compound  space group  system  method  remark  result
RbNa2P  Pmmn  -  GGA-PBEsol  -  Hill shear modulus 9.80 GPa; VRH Young's modulus 24.71 GPa; Poisson's ratio (Hill) 0.260; longitudinal wave velocity of the polycrystalline aggregate 3.624 km/s; transverse sound velocity v_t of the polycrystalline aggregate 2.063 km/s; Θ_D (elastic) 221.5 K
LaPdSb2  P4/nmm  (100) surface, 4.5 Å film  HSE06  doubtful: it includes the strain energy of another functional's geometry  surface energy σ 0.8 J/m2
CoAg₃Zn₄  P4/mmm  (110)-oriented surface, slab thickness = 4.0 Å  r²SCAN  -  total magnetic moment per atom 0.2 Bohr magnetons per atom
Ca5Ag  P4/mmm  (110) surface, 10.6 Å film  r2SCAN+SOC  -  vacuum work function 2.8 eV